DFT results

ωB97X-D3(BJ) run on gas-phase insertion WH2Cp2 + SiCl2 → WH(SiHCl2)Cp2 finished: change in entropy from reactants to products at 298 K and 1 bar = -173.1 J/(mol K), ZPE contribution to the enthalpy of reaction = 8.6 kJ/mol
HSE06+rVV10 on r2SCAN+rVV10 geometries run on Nb adatom on free-standing single-layer hexagonal BN with a four-atom vacancy (one N plus its three nearest neighbours) whose 6 rim atoms are singly H-terminated (remark: the same calculation in r2SCAN+rVV10 missed its lab check; a lower state that displaces an atom of the sheet isn't counted) finished: binding energy at the global-minimum site with respect to the free atom, positive if bound = 0.93 eV, most favourable site energy, adatom on the perfect sheet taken as zero = -0.01 eV